Relaxed structures from a DFT study of a Si dangling bond (backed by three Si) near the interface of HfO2 on Si(001)

They can include metastable forms and reference structures, such as a clean host or a free molecule. Learned potentials proposed many of the starting structures, and made any amorphous part.

A reaction's end (H7Hf39NO90Si104), relaxed in r2SCAN:
241
Lattice="10.8885 0 0 0 10.8885 0 -0.3885 -0.5417 31.6355" pbc="T T T"
O 1.313 9.367 0.159
O 1.136 4.174 0.259
Si 7.625 8.422 0.409
Si 0.155 10.51 0.389
Si 5.348 10.742 0.441
Si 2.389 3.139 0.544
Si 10.865 5.286 0.642
Si 5.755 5.056 0.741
Si 2.377 8.245 0.703
Si 7.306 3.236 0.846
Si 1.218 1.361 1.669
Si 9.314 9.524 1.698
Si 6.47 1.355 1.908
Si 9.264 4.093 1.887
Si 6.658 6.852 1.913
Si 3.902 9.543 1.886
Si 3.925 4.168 1.957
Si 1.128 6.793 2.008
Si 7.993 0.015 3.13
Si 10.687 2.656 3.12
Si 2.521 0.058 3.178
Si 5.25 8.175 3.247
Si 10.6 8.198 3.216
Si 5.157 2.705 3.315
Si 2.553 5.487 3.315
Si 8.012 5.51 3.294
Si 9.333 1.354 4.54
Si 1.148 4.049 4.54
Si 1.133 9.565 4.53
Si 6.641 9.554 4.545
Si 6.596 4.102 4.584
Si 3.89 6.851 4.647
Si 3.827 1.352 4.651
Si 9.349 6.84 4.657
Si 5.263 -0.002 5.93
Si 10.674 0.008 5.928
Si 7.978 2.726 5.912
Si 10.723 5.436 5.936
Si 2.492 8.212 5.936
Si 2.481 2.731 5.97
Si 5.245 5.455 5.968
Si 7.959 8.2 5.957
Si 1.132 1.363 7.307
Si 6.616 1.366 7.296
Si 3.873 4.088 7.32
Si 9.34 4.085 7.277
Si 1.176 6.808 7.313
Si 6.611 6.829 7.305
Si 3.887 9.538 7.287
Si 9.328 9.54 7.318
Si 2.527 0.011 8.631
Si 7.99 5.46 8.626
Si 7.965 0.006 8.68
Si 5.251 2.72 8.664
Si 10.682 2.735 8.659
Si 2.532 5.453 8.693
Si 5.231 8.168 8.654
Si 10.687 8.164 8.667
Si 3.866 1.353 10.017
Si 9.339 1.379 10.023
Si 1.158 4.074 10.041
Si 6.637 4.112 9.983
Si 3.913 6.806 10.046
Si 9.334 6.787 10.031
Si 1.193 9.53 9.995
Si 6.581 9.52 10.028
Si 10.738 0.02 11.343
Si 5.206 -0.008 11.386
Si 2.522 2.706 11.402
Si 7.995 2.778 11.352
Si 5.285 5.425 11.384
Si 10.702 5.438 11.412
Si 7.924 8.117 11.368
Si 2.542 8.178 11.373
Si 6.564 1.452 12.632
Si 9.339 9.519 12.592
Si 3.921 4.058 12.732
Si 1.226 6.793 12.732
Si 1.176 1.348 12.799
Si 9.348 4.083 12.799
Si 6.606 6.753 12.814
Si 3.865 9.509 12.795
Si 7.974 0.071 13.812
Si 10.673 8.168 13.962
Si 5.256 2.717 14.138
Si 2.634 5.438 14.104
Si 5.202 8.107 14.149
Si 2.527 -0.008 14.197
Si -0.142 2.75 14.175
Si 7.981 5.391 14.21
Si 6.674 9.612 15.149
Si 9.229 1.34 15.309
Si 9.46 6.78 15.416
Si 1.109 9.434 15.431
Si 1.304 4.109 15.521
Si 3.953 1.319 15.567
Si 6.586 4.038 15.61
Si 3.913 6.743 15.651
Si 8.1 8.354 16.429
Si 10.315 -0.276 16.555
Si 5.546 -0.002 16.748
Si 0.332 5.88 16.723
Si 1.972 7.637 16.668
Si 7.671 2.308 16.796
Si 2.907 2.975 16.894
Si 5.14 5.216 17.11
O 9.166 9.497 17.192
O 6.623 1.124 17.332
O 6.959 7.656 17.312
O 4.027 4.029 17.577
O 10.583 0.426 18.02
H 8.367 2.854 17.987
O 5 9.894 17.951
H 2.146 8.072 18.072
O -0.012 5.417 18.231
O 2.354 2.328 18.291
O 5.741 5.758 18.536
Hf 5.985 7.991 19.04
Hf 9.23 10.219 19.307
O 7.735 8.955 19.393
Hf 0.998 1.385 19.456
O 1.679 10.285 19.523
O 3.918 7.882 19.563
Hf 3.683 9.988 19.689
O 10.573 2.824 19.773
O 8.577 6.129 19.834
O 8.081 0.884 19.878
O 4.326 1.054 19.922
O 5.977 3.001 20.019
Hf 10.116 4.841 19.966
Hf 3.938 3.161 20.181
O 10.132 8.725 20.283
Hf 6.839 4.945 20.441
O 2.486 4.549 20.47
O 5.508 9.722 20.599
O 8.507 3.758 20.653
O 10.491 0.362 20.777
Hf 6.241 0.906 20.762
O 6.531 7.122 20.757
O 4.823 5.051 21.038
O 2.089 1.956 21.058
Hf 3.342 6.608 21.12
Hf 8.407 7.836 21.171
Hf 9.213 1.992 21.375
O 0.357 5.254 21.536
Hf 0.868 9.556 21.459
O 1.529 7.623 21.56
O 2.96 10.048 21.616
O 7.668 9.848 21.867
O 7.316 1.929 22.183
O 4.052 2.869 22.216
Hf 1.678 3.794 22.278
O 4.429 7.66 22.315
O 9.152 6.319 22.407
O -0.213 2.805 22.548
O 6.912 4.91 22.491
O 5.258 0.446 22.63
Hf 3.215 0.843 22.727
Hf 5.733 9.087 22.726
O 10.202 8.706 22.83
O 3.042 5.436 22.906
Hf 0.173 6.739 22.991
O 1.09 -0.268 23.241
Hf 5.016 4.522 23.195
O 7.443 7.936 23.251
O 9.229 0.749 23.396
O 2.06 2.234 23.666
Hf 8.648 9.723 23.721
Hf 7.86 5.979 24.015
Hf 0.226 1.454 24.064
Hf 6.823 1.463 24.101
O 0.883 5.022 24.051
O 1.65 7.719 24.323
O 5.93 3.201 24.4
O 6.716 10.333 24.397
O 3.323 -0.268 24.487
O 5.758 5.967 24.503
O 5.008 8.569 24.736
O 9.958 6.627 24.84
Hf 2.632 5.99 24.932
O 3.678 4.246 25.024
O 8.569 4.38 25.205
Hf 1.687 9.549 25.257
O 0.298 2.838 25.515
O 5.207 1.277 25.6
O 8.899 9.575 25.709
O 0.741 0.36 25.765
O 8.023 1.494 25.772
Hf 10.54 4.771 25.78
O 7.681 7.008 25.845
Hf 4.811 10.239 25.887
Hf 5.703 7.23 26.085
Hf 4.465 2.996 26.292
O 1.439 5.634 26.533
O 3.682 6.824 26.466
Hf 9.443 7.705 26.597
O 0.383 8.67 26.737
O 3.084 9.459 26.779
Hf 7.851 3.28 26.876
O 5.979 4.176 26.885
O 6.271 9.181 27.034
Hf 8.058 -0.162 27.295
Hf 0.58 1.801 27.306
O 2.639 2.639 27.258
O 9.832 3.334 27.354
O 9.921 5.924 27.522
O 4.543 0.28 27.937
O 9.872 0.483 27.862
O 7.178 1.687 28.05
Hf 2.344 6.63 28.108
O 6.154 6.726 28.103
O 8.943 8.873 28.221
O 1.483 0.186 28.53
O 3.745 5.284 28.616
O 7.836 4.337 28.724
Hf -0.026 9.692 28.682
O 4.798 2.931 28.795
Hf 3.164 9.901 28.797
Hf 5.889 4.884 28.88
O 0.733 2.935 28.982
O 1.681 8.433 29.004
Hf 2.651 3.582 29.098
Hf 10.166 4.508 29.093
O 6.991 -0.464 29.186
O 1.288 5.31 29.191
Hf 6.404 8.465 29.164
Hf 5.675 1.138 29.266
O 4.433 8.442 29.276
H 9.301 1.8 29.463
N 9.43 2.557 30.132
O 7.477 7.375 30.527
O 10.233 10.283 30.501
H 8.552 2.667 30.617
O 4.447 -0.006 30.652
H 10.126 2.22 30.788
O 2.807 2.491 30.777
O 5.351 4.891 30.803
O 9.859 5.309 30.904
H 6.924 2.319 30.983
H 2.645 7.006 31.198
O 6.098 9.072 31.628

A reaction's end (H7Hf39NO90Si104), relaxed in r2SCAN:
241
Lattice="10.8885 0 0 0 10.8885 0 -0.3885 -0.5417 31.6355" pbc="T T T"
O 1.352 9.355 0.164
O 1.234 4.2 0.288
Si 7.644 8.407 0.382
Si 0.173 10.472 0.403
Si 5.368 10.737 0.425
Si 2.423 3.094 0.539
Si 5.847 4.979 0.746
Si 10.875 5.202 0.655
Si 2.412 8.225 0.698
Si 7.442 3.182 0.815
Si 1.245 1.325 1.671
Si 9.333 9.487 1.703
Si 6.531 1.337 1.891
Si 3.985 4.117 1.936
Si 6.701 6.819 1.894
Si 3.943 9.519 1.882
Si 9.316 4.042 1.955
Si 1.141 6.763 1.973
Si 8.022 -0.017 3.132
Si 2.56 0.031 3.176
Si 10.744 2.614 3.156
Si 5.291 8.141 3.234
Si 10.634 8.165 3.212
Si 5.216 2.674 3.308
Si 2.587 5.452 3.274
Si 8.059 5.497 3.304
Si 9.367 1.315 4.549
Si 1.204 4.023 4.543
Si 1.166 9.538 4.525
Si 6.675 9.52 4.545
Si 3.874 1.325 4.643
Si 6.637 4.081 4.583
Si 3.917 6.816 4.623
Si 9.389 6.82 4.669
Si 5.297 -0.033 5.928
Si 10.707 -0.027 5.933
Si 8.013 2.7 5.912
Si 10.764 5.407 5.935
Si 2.525 8.179 5.924
Si 2.531 2.704 5.97
Si 5.274 5.429 5.959
Si 7.994 8.178 5.964
Si 1.167 1.34 7.302
Si 6.648 1.341 7.295
Si 3.91 4.065 7.323
Si 9.375 4.06 7.275
Si 1.21 6.783 7.311
Si 6.638 6.803 7.301
Si 3.916 9.509 7.281
Si 9.36 9.515 7.327
Si 2.556 -0.016 8.627
Si 8.018 5.434 8.621
Si 7.995 -0.016 8.683
Si 5.283 2.695 8.666
Si 10.715 2.709 8.657
Si 2.562 5.429 8.694
Si 5.259 8.143 8.652
Si 10.717 8.136 8.669
Si 3.891 1.329 10.014
Si 9.366 1.359 10.024
Si 1.184 4.052 10.042
Si 6.665 4.089 9.985
Si 3.939 6.784 10.047
Si 9.358 6.762 10.029
Si 1.219 9.508 9.996
Si 6.605 9.499 10.027
Si -0.126 -0.002 11.344
Si 5.229 -0.03 11.386
Si 2.547 2.683 11.401
Si 8.021 2.756 11.355
Si 5.309 5.403 11.385
Si 10.724 5.416 11.412
Si 7.948 8.094 11.366
Si 2.566 8.157 11.374
Si 6.583 1.433 12.633
Si 9.358 9.499 12.592
Si 3.941 4.038 12.733
Si 1.244 6.775 12.732
Si 1.197 1.329 12.8
Si 9.368 4.065 12.801
Si 6.627 6.733 12.814
Si 3.886 9.49 12.796
Si 7.99 0.049 13.813
Si 10.691 8.151 13.963
Si 5.273 2.698 14.14
Si 2.649 5.418 14.103
Si 5.221 8.087 14.148
Si 2.545 -0.027 14.198
Si -0.124 2.73 14.176
Si 7.999 5.373 14.213
Si 6.686 9.596 15.155
Si 9.241 1.324 15.307
Si 9.473 6.767 15.418
Si 1.123 9.421 15.434
Si 1.315 4.093 15.524
Si 3.966 1.305 15.571
Si 6.599 4.023 15.614
Si 3.925 6.728 15.647
Si 8.114 8.341 16.435
Si 10.329 10.602 16.557
Si 0.342 5.867 16.725
Si 1.985 7.622 16.667
Si 5.555 -0.017 16.753
Si 7.684 2.292 16.797
Si 2.914 2.962 16.897
Si 5.145 5.203 17.108
O 9.181 9.486 17.198
O 6.638 1.105 17.335
O 6.977 7.646 17.326
O 4.031 4.019 17.574
O 10.589 0.428 18.019
H 8.384 2.835 17.986
O 5.002 9.885 17.961
H 2.162 8.056 18.07
O -0.012 5.416 18.236
O 2.356 2.32 18.294
O 5.735 5.754 18.536
Hf 5.97 7.993 19.032
Hf 9.227 10.227 19.301
O 7.714 8.979 19.4
Hf 0.994 1.394 19.461
O 1.669 10.289 19.534
O 3.904 7.878 19.573
Hf 3.671 9.99 19.699
O 10.573 2.836 19.783
O 8.573 6.145 19.838
O 8.083 0.894 19.875
O 4.33 1.05 19.928
O 5.972 3.008 20.019
Hf 10.11 4.854 19.973
Hf 3.942 3.157 20.207
O 10.112 8.738 20.294
Hf 6.824 4.947 20.437
O 2.481 4.547 20.485
O 5.482 9.711 20.616
O 8.5 3.771 20.656
O 6.514 7.121 20.743
O 10.484 0.373 20.774
Hf 6.246 0.874 20.768
O 2.087 1.961 21.071
O 4.813 5.051 21.054
Hf 3.336 6.608 21.134
Hf 8.38 7.843 21.159
Hf 9.205 2.002 21.377
O 0.35 5.277 21.542
Hf 0.856 9.575 21.47
O 1.521 7.642 21.575
O 2.947 10.063 21.629
O 7.612 9.904 21.875
O 7.297 1.936 22.174
O 4.059 2.864 22.244
Hf 1.66 3.806 22.282
O 4.415 7.664 22.326
O 9.14 6.347 22.406
O 6.9 4.936 22.489
O 5.238 0.45 22.641
O -0.227 2.828 22.552
Hf 3.192 0.859 22.745
O 10.186 8.735 22.841
Hf 5.693 9.108 22.753
O 3.039 5.426 22.933
Hf 0.163 6.766 22.995
Hf 5.021 4.52 23.225
O 7.418 7.966 23.233
O 1.071 -0.245 23.253
O 9.235 0.762 23.355
O 2.035 2.256 23.68
Hf 8.621 9.761 23.698
Hf 7.834 6.013 24.002
Hf 0.202 1.479 24.079
Hf 6.772 1.487 24.081
O 0.867 5.041 24.058
O 1.64 7.725 24.344
O 6.018 3.263 24.425
O 6.687 10.355 24.437
O 3.286 -0.26 24.494
O 5.722 6.003 24.499
O 9.937 6.661 24.831
O 4.963 8.595 24.752
Hf 2.624 5.985 24.948
O 3.67 4.232 25.09
O 8.552 4.431 25.196
Hf 1.647 9.571 25.261
O 5.109 1.333 25.545
O 0.241 2.863 25.532
O 8.04 1.531 25.706
O 8.883 9.616 25.686
O 0.708 0.396 25.791
Hf 10.517 4.808 25.759
O 7.649 7.044 25.829
Hf 4.765 10.28 25.903
Hf 5.675 7.261 26.089
Hf 4.389 2.981 26.407
O 1.41 5.666 26.545
O 3.671 6.814 26.495
Hf 9.403 7.77 26.563
O 0.344 8.702 26.737
Hf 7.786 3.293 26.802
O 3.037 9.457 26.778
O 5.934 4.215 26.885
O 6.239 9.205 27.034
Hf 8 -0.133 27.258
Hf 0.472 1.827 27.345
O 2.497 2.702 27.322
O 9.76 3.385 27.354
O 9.881 5.991 27.504
O 4.461 0.321 27.906
O 9.797 0.507 27.874
O 7.015 1.683 27.884
Hf 2.332 6.688 28.114
O 6.135 6.746 28.112
O 8.884 8.898 28.2
O 1.419 0.223 28.543
O 4.702 2.965 28.719
O 3.675 5.321 28.723
Hf -0.075 9.716 28.676
O 7.805 4.272 28.756
Hf 3.129 9.947 28.797
Hf 5.832 4.907 28.863
Hf 10.113 4.631 29.01
O 1.64 8.465 29.001
O 0.54 2.983 29.074
Hf 2.513 3.626 29.139
O 6.948 -0.418 29.159
O 1.197 5.379 29.173
O 4.399 8.469 29.237
Hf 6.383 8.505 29.165
Hf 5.646 1.199 29.276
H 7.567 2.958 30.141
O 7.496 7.382 30.492
O 10.204 10.206 30.518
O 4.438 -0.01 30.644
H 7.93 1.445 30.624
H 10.057 1.668 30.709
N 7.22 2.173 30.718
O 2.781 2.446 30.732
O 5.435 4.793 30.8
O 9.763 5.087 30.91
H 2.675 6.997 31.182
H 9.809 2.09 31.27
O 6.108 9.056 31.582

A reaction's end (H7Hf39NO90Si104), relaxed in r2SCAN:
241
Lattice="10.8885 0 0 0 10.8885 0 -0.3885 -0.5417 31.6355" pbc="T T T"
O 1.308 9.366 0.156
O 1.127 4.172 0.251
Si 7.624 8.421 0.41
Si 0.155 10.513 0.39
Si 5.348 10.743 0.444
Si 2.379 3.139 0.54
Si 10.864 5.288 0.641
Si 5.752 5.057 0.738
Si 2.375 8.246 0.701
Si 7.306 3.238 0.828
Si 1.214 1.363 1.67
Si 9.313 9.525 1.697
Si 6.473 1.361 1.903
Si 9.26 4.099 1.893
Si 6.653 6.853 1.913
Si 3.899 9.546 1.885
Si 3.919 4.168 1.952
Si 1.127 6.794 2.007
Si 7.992 0.018 3.127
Si 10.684 2.659 3.121
Si 2.518 0.061 3.178
Si 5.247 8.177 3.246
Si 10.599 8.2 3.214
Si 5.155 2.707 3.311
Si 2.552 5.488 3.314
Si 8.006 5.514 3.296
Si 9.331 1.355 4.54
Si 1.147 4.051 4.539
Si 1.131 9.567 4.529
Si 6.64 9.557 4.542
Si 3.827 1.354 4.649
Si 6.593 4.103 4.583
Si 3.888 6.853 4.646
Si 9.348 6.843 4.656
Si 5.261 0 5.929
Si 10.672 0.01 5.927
Si 7.975 2.728 5.911
Si 10.722 5.438 5.935
Si 2.49 8.213 5.935
Si 2.481 2.733 5.968
Si 5.244 5.457 5.968
Si 7.957 8.203 5.955
Si 1.131 1.365 7.306
Si 6.615 1.368 7.296
Si 3.871 4.09 7.319
Si 9.338 4.087 7.276
Si 1.175 6.809 7.312
Si 6.61 6.831 7.304
Si 3.886 9.54 7.286
Si 9.327 9.542 7.317
Si 2.526 0.013 8.63
Si 7.989 5.462 8.625
Si 7.964 0.008 8.68
Si 5.249 2.722 8.664
Si 10.681 2.736 8.658
Si 2.53 5.455 8.693
Si 5.23 8.17 8.653
Si 10.685 8.166 8.667
Si 3.865 1.355 10.017
Si 9.338 1.381 10.022
Si 1.156 4.076 10.041
Si 6.636 4.113 9.982
Si 3.912 6.807 10.045
Si 9.333 6.788 10.03
Si 1.192 9.531 9.994
Si 6.58 9.522 10.027
Si 10.738 0.022 11.343
Si 5.206 -0.007 11.386
Si 2.521 2.708 11.402
Si 7.995 2.779 11.351
Si 5.285 5.427 11.384
Si 10.701 5.44 11.411
Si 7.923 8.119 11.368
Si 2.541 8.18 11.373
Si 6.564 1.453 12.632
Si 9.338 9.52 12.591
Si 3.92 4.06 12.732
Si 1.225 6.795 12.732
Si 1.176 1.35 12.799
Si 9.347 4.085 12.798
Si 6.606 6.754 12.813
Si 3.865 9.511 12.794
Si 7.974 0.073 13.812
Si 10.673 8.169 13.962
Si 5.255 2.719 14.137
Si 2.634 5.44 14.103
Si 5.201 8.108 14.148
Si 2.526 -0.007 14.196
Si -0.142 2.751 14.175
Si 7.981 5.393 14.21
Si 6.674 9.614 15.149
Si 9.228 1.341 15.309
Si 9.46 6.781 15.416
Si 1.109 9.436 15.431
Si 1.304 4.11 15.521
Si 3.953 1.32 15.567
Si 6.585 4.04 15.61
Si 3.913 6.745 15.651
Si 8.1 8.355 16.429
Si 10.315 -0.275 16.555
Si 5.546 -0.001 16.748
Si 0.332 5.881 16.722
Si 1.972 7.639 16.667
Si 7.67 2.31 16.796
Si 2.906 2.977 16.895
Si 5.14 5.217 17.11
O 9.166 9.498 17.193
O 6.623 1.125 17.333
O 6.959 7.657 17.312
O 4.027 4.03 17.577
O 10.584 0.427 18.02
H 8.366 2.856 17.987
O 5 9.896 17.951
H 2.146 8.073 18.071
O -0.012 5.418 18.231
O 2.354 2.329 18.291
O 5.742 5.759 18.536
Hf 5.986 7.992 19.041
Hf 9.231 10.219 19.308
O 7.736 8.955 19.394
Hf 0.999 1.385 19.456
O 1.68 10.285 19.524
O 3.918 7.883 19.563
Hf 3.684 9.989 19.689
O 10.573 2.824 19.773
O 8.578 6.13 19.835
O 8.082 0.884 19.878
O 4.326 1.054 19.922
O 5.978 3.001 20.019
Hf 10.118 4.842 19.966
Hf 3.938 3.161 20.18
O 10.133 8.726 20.284
Hf 6.84 4.946 20.441
O 2.486 4.549 20.47
O 5.51 9.723 20.599
O 8.508 3.758 20.652
O 10.491 0.362 20.779
Hf 6.242 0.908 20.761
O 6.532 7.123 20.758
O 4.824 5.051 21.037
O 2.089 1.957 21.058
Hf 3.342 6.608 21.12
Hf 8.409 7.837 21.172
Hf 9.214 1.993 21.374
O 0.357 5.254 21.537
Hf 0.869 9.556 21.46
O 1.529 7.623 21.56
O 2.962 10.048 21.616
O 7.67 9.846 21.87
O 7.318 1.929 22.182
O 4.052 2.871 22.215
Hf 1.679 3.794 22.278
O 4.429 7.66 22.314
O 9.153 6.32 22.408
O -0.212 2.804 22.547
O 6.913 4.911 22.49
O 5.26 0.448 22.63
Hf 3.216 0.843 22.727
Hf 5.734 9.086 22.727
O 10.203 8.706 22.832
O 3.042 5.437 22.906
Hf 0.174 6.738 22.993
O 1.091 -0.268 23.24
Hf 5.018 4.522 23.194
O 7.444 7.935 23.254
O 9.226 0.751 23.405
O 2.062 2.234 23.666
Hf 8.649 9.722 23.725
Hf 7.861 5.978 24.017
Hf 0.227 1.453 24.064
Hf 6.824 1.461 24.1
O 0.884 5.021 24.053
O 1.651 7.717 24.323
O 5.933 3.2 24.398
O 6.714 10.332 24.397
O 3.327 -0.271 24.484
O 5.76 5.965 24.504
O 5.009 8.566 24.736
O 9.96 6.625 24.843
Hf 2.633 5.99 24.932
O 3.679 4.246 25.021
O 8.571 4.377 25.205
Hf 1.691 9.548 25.256
O 0.295 2.836 25.516
O 5.205 1.277 25.599
O 8.895 9.57 25.712
O 0.749 0.36 25.762
O 8.011 1.49 25.784
Hf 10.542 4.77 25.783
O 7.683 7.003 25.849
Hf 4.816 10.237 25.886
Hf 5.704 7.228 26.087
Hf 4.461 2.995 26.289
O 1.441 5.631 26.533
O 3.682 6.824 26.466
Hf 9.444 7.702 26.601
O 0.384 8.669 26.736
O 3.088 9.461 26.778
Hf 7.85 3.281 26.873
O 5.977 4.169 26.888
O 6.271 9.175 27.036
Hf 8.065 -0.165 27.305
Hf 0.573 1.796 27.307
O 2.644 2.636 27.257
O 9.828 3.327 27.359
O 9.925 5.919 27.526
O 9.883 0.469 27.85
O 4.552 0.279 27.937
O 7.204 1.692 28.081
Hf 2.344 6.626 28.109
O 6.151 6.723 28.104
O 8.947 8.869 28.226
O 1.486 0.186 28.534
O 3.746 5.28 28.612
O 7.84 4.341 28.723
Hf -0.022 9.69 28.682
O 4.803 2.928 28.805
Hf 3.167 9.902 28.794
Hf 5.891 4.88 28.883
O 0.737 2.937 28.975
O 1.685 8.432 29.002
Hf 2.653 3.58 29.097
Hf 10.163 4.501 29.099
O 6.992 -0.469 29.188
O 1.288 5.308 29.194
Hf 6.402 8.461 29.165
Hf 5.676 1.136 29.274
O 4.432 8.441 29.279
H 8.745 2.046 29.552
N 9.412 2.536 30.143
H 10.174 1.891 30.319
O 7.474 7.373 30.529
O 10.24 10.298 30.501
O 4.45 -0.005 30.654
O 2.801 2.486 30.776
O 5.344 4.9 30.803
O 9.856 5.314 30.905
H 6.955 2.331 30.968
H 8.943 2.702 31.024
H 2.643 7.008 31.197
O 6.097 9.071 31.63

A reaction's end (H7Hf39NO90Si104), relaxed in r2SCAN:
241
Lattice="10.8885 0 0 0 10.8885 0 -0.3885 -0.5417 31.6355" pbc="T T T"
O 1.349 9.356 0.164
O 1.232 4.201 0.288
Si 7.643 8.408 0.382
Si 0.171 10.473 0.404
Si 5.367 10.738 0.425
Si 2.421 3.095 0.54
Si 5.846 4.98 0.746
Si 10.873 5.203 0.655
Si 2.41 8.226 0.698
Si 7.442 3.184 0.814
Si 1.244 1.327 1.671
Si 9.331 9.488 1.703
Si 6.53 1.339 1.89
Si 3.983 4.118 1.936
Si 6.699 6.82 1.894
Si 3.941 9.52 1.881
Si 9.314 4.044 1.956
Si 1.139 6.765 1.973
Si 8.02 -0.016 3.131
Si 2.558 0.033 3.176
Si 10.742 2.615 3.156
Si 5.289 8.142 3.234
Si 10.633 8.167 3.212
Si 5.215 2.675 3.308
Si 2.586 5.453 3.274
Si 8.057 5.499 3.305
Si 9.365 1.316 4.55
Si 1.202 4.024 4.543
Si 1.165 9.54 4.525
Si 6.673 9.521 4.545
Si 3.873 1.327 4.643
Si 6.636 4.083 4.583
Si 3.915 6.817 4.623
Si 9.387 6.822 4.669
Si 5.296 -0.031 5.928
Si 10.706 -0.025 5.933
Si 8.012 2.701 5.912
Si 10.763 5.409 5.935
Si 2.524 8.18 5.924
Si 2.53 2.706 5.97
Si 5.272 5.43 5.959
Si 7.993 8.179 5.964
Si 1.166 1.341 7.302
Si 6.647 1.342 7.295
Si 3.909 4.066 7.323
Si 9.373 4.061 7.275
Si 1.209 6.784 7.312
Si 6.636 6.804 7.301
Si 3.915 9.51 7.281
Si 9.359 9.516 7.327
Si 2.555 -0.015 8.627
Si 8.017 5.435 8.621
Si 7.994 -0.014 8.683
Si 5.282 2.696 8.666
Si 10.714 2.711 8.657
Si 2.561 5.43 8.694
Si 5.258 8.145 8.652
Si 10.716 8.137 8.67
Si 3.89 1.331 10.014
Si 9.365 1.361 10.024
Si 1.183 4.054 10.042
Si 6.664 4.09 9.985
Si 3.938 6.785 10.047
Si 9.357 6.763 10.029
Si 1.218 9.509 9.996
Si 6.604 9.5 10.027
Si -0.127 -0.001 11.344
Si 5.228 -0.029 11.386
Si 2.546 2.684 11.401
Si 8.02 2.758 11.355
Si 5.309 5.404 11.385
Si 10.723 5.417 11.412
Si 7.947 8.096 11.366
Si 2.565 8.158 11.374
Si 6.583 1.434 12.633
Si 9.357 9.501 12.592
Si 3.94 4.039 12.733
Si 1.244 6.776 12.732
Si 1.197 1.33 12.8
Si 9.368 4.066 12.801
Si 6.627 6.734 12.814
Si 3.885 9.491 12.796
Si 7.989 0.051 13.813
Si 10.69 8.152 13.963
Si 5.273 2.7 14.14
Si 2.648 5.419 14.103
Si 5.22 8.089 14.148
Si 2.545 -0.025 14.198
Si -0.124 2.732 14.175
Si 7.999 5.374 14.213
Si 6.686 9.597 15.155
Si 9.241 1.325 15.307
Si 9.473 6.768 15.418
Si 1.123 9.421 15.433
Si 1.315 4.095 15.524
Si 3.965 1.306 15.571
Si 6.598 4.024 15.614
Si 3.925 6.729 15.647
Si 8.113 8.342 16.435
Si 10.329 10.603 16.556
Si 0.342 5.868 16.726
Si 1.985 7.623 16.667
Si 5.555 -0.016 16.753
Si 7.683 2.292 16.797
Si 2.914 2.963 16.897
Si 5.145 5.204 17.108
O 9.181 9.487 17.198
O 6.638 1.105 17.335
O 6.976 7.646 17.325
O 4.031 4.02 17.573
O 10.589 0.428 18.019
H 8.384 2.836 17.986
O 5.002 9.885 17.961
H 2.162 8.057 18.07
O -0.011 5.416 18.236
O 2.356 2.32 18.293
O 5.735 5.754 18.536
Hf 5.971 7.993 19.032
Hf 9.228 10.226 19.301
O 7.715 8.978 19.4
Hf 0.995 1.394 19.461
O 1.67 10.289 19.534
O 3.905 7.878 19.573
Hf 3.672 9.989 19.698
O 10.574 2.836 19.784
O 8.573 6.144 19.838
O 8.084 0.893 19.875
O 4.331 1.05 19.928
O 5.973 3.007 20.019
Hf 10.111 4.854 19.973
Hf 3.943 3.156 20.208
O 10.114 8.737 20.294
Hf 6.825 4.947 20.437
O 2.482 4.546 20.486
O 5.484 9.711 20.615
O 8.501 3.771 20.656
O 6.515 7.121 20.743
O 10.485 0.372 20.774
Hf 6.247 0.875 20.767
O 2.089 1.961 21.07
O 4.815 5.049 21.055
Hf 3.338 6.608 21.135
Hf 8.382 7.843 21.159
Hf 9.206 2.001 21.377
O 0.351 5.277 21.542
Hf 0.857 9.575 21.47
O 1.523 7.641 21.575
O 2.948 10.063 21.629
O 7.615 9.902 21.874
O 7.298 1.935 22.174
O 4.062 2.862 22.245
Hf 1.66 3.806 22.283
O 4.416 7.665 22.326
O 9.141 6.346 22.405
O 6.901 4.936 22.489
O 5.239 0.448 22.641
O -0.226 2.828 22.552
Hf 3.193 0.858 22.745
O 10.188 8.734 22.841
Hf 5.695 9.108 22.752
O 3.04 5.425 22.933
Hf 0.164 6.766 22.995
Hf 5.022 4.518 23.227
O 7.42 7.965 23.233
O 1.072 -0.245 23.252
O 9.237 0.761 23.354
O 2.036 2.256 23.68
Hf 8.623 9.76 23.698
Hf 7.835 6.013 24.002
Hf 0.203 1.478 24.079
Hf 6.772 1.486 24.081
O 0.868 5.04 24.057
O 1.641 7.723 24.344
O 6.023 3.264 24.427
O 6.69 10.354 24.435
O 3.285 -0.261 24.494
O 5.722 6.003 24.499
O 9.938 6.66 24.831
O 4.965 8.596 24.752
Hf 2.625 5.984 24.948
O 3.671 4.23 25.09
O 8.554 4.431 25.196
Hf 1.647 9.57 25.262
O 5.108 1.333 25.541
O 0.242 2.862 25.533
O 8.04 1.529 25.705
O 8.885 9.615 25.686
O 0.707 0.395 25.791
Hf 10.518 4.807 25.76
O 7.65 7.043 25.829
Hf 4.764 10.28 25.903
Hf 5.676 7.261 26.089
Hf 4.389 2.979 26.408
O 1.411 5.665 26.545
O 3.672 6.814 26.494
Hf 9.403 7.769 26.563
O 0.345 8.7 26.738
Hf 7.785 3.293 26.8
O 3.037 9.458 26.778
O 5.933 4.214 26.886
O 6.239 9.205 27.033
Hf 8 -0.134 27.258
Hf 0.472 1.827 27.346
O 2.497 2.701 27.322
O 9.76 3.384 27.353
O 9.882 5.989 27.504
O 4.461 0.322 27.905
O 9.797 0.506 27.875
O 7.014 1.682 27.882
Hf 2.332 6.688 28.114
O 6.136 6.746 28.112
O 8.884 8.897 28.201
O 1.419 0.222 28.543
O 4.702 2.965 28.72
O 3.675 5.321 28.722
Hf -0.075 9.716 28.676
O 7.805 4.273 28.754
Hf 3.13 9.947 28.798
Hf 5.832 4.907 28.863
Hf 10.112 4.63 29.01
O 1.64 8.466 29.002
O 0.54 2.983 29.074
Hf 2.512 3.626 29.139
O 6.949 -0.418 29.159
O 1.197 5.379 29.173
O 4.4 8.469 29.236
Hf 6.384 8.504 29.165
Hf 5.647 1.199 29.276
H 7.569 2.957 30.14
O 7.494 7.382 30.493
O 10.202 10.206 30.518
O 4.437 -0.01 30.642
H 7.934 1.445 30.626
H 10.054 1.647 30.725
N 7.223 2.172 30.718
O 2.779 2.446 30.733
O 5.433 4.795 30.8
O 9.761 5.086 30.909
H 2.672 6.999 31.181
H 9.824 2.097 31.272
O 6.107 9.058 31.582
